Computed values

formula & method & work of separation [J/m²] & shortest distance across [Å] & interface dipole [eV] \\
\hline
GaSb (110) (F-43m)/CdSe (110) (F-43m), fit 2 & r2SCAN+rVV10 & 0.52 & 2.51 & -0.13 \\